r²SCAN predicts that the (101) surface of C16 Zr2Ni (space group I4/mcm) (10.2 Å film) (remark: doubtful: it includes the strain energy of another functional's geometry) has a specific surface energy of 1.86 J/m2. LDA gives an ultrathin sheet of VSnS₄ (space group C2/m, monoclinic) (2 layers) a work function Φ of 6.16 eV.